Computed values

| formula | space group | functional | result |
|---|---|---|---|
| NiSiF6 (nickel hexafluorosilicate) | P-31c, no. 163 | r2SCAN+U | Néel point 1.2 K; mean-field transition temperature TMF 1.6 K; paramagnetic Curie–Weiss temperature -0.68 K; magnon band width 0.47 meV; spin-wave velocity vsw (maximum) 0.20 km/s; minimum spin-wave velocity 0.13 km/s |
| IrCoSi | Pnma, no. 62 | r²SCAN | ωp 3.42 eV; r.m.s. Fermi speed 3.38 ×10⁵ m/s; electrical resistivity times electron MFP 16.2 ×10⁻¹⁶ Ω m²; lowest plasma frequency ωp 3.11 eV; largest principal plasma frequency 3.79 eV; electrical resistivity times electron mean free path (ρ·λ) for transport along the best axis 13.6 ×10⁻¹⁶ Ω m² |
| Zn2HgK2Se4 | C2/m, no. 12 | r2SCAN + SOC | spin-orbit-induced spin splitting in the valence band 0.00 meV; coefficient α of the SOC-induced valence-band spin splitting 0.00 eV Å; energy separation of the spin-split conduction bands 0.00 meV; CB spin-splitting coefficient α 0.00 eV Å |
| Nb5B2Sb | I4/mcm, no. 140 | r²SCAN | reflectance (λ = 450 nm) 46 %; reflectance (λ = 550 nm) 52 %; reflectance (λ = 633 nm) 53 %; reflectance (λ = 650 nm) 53 % |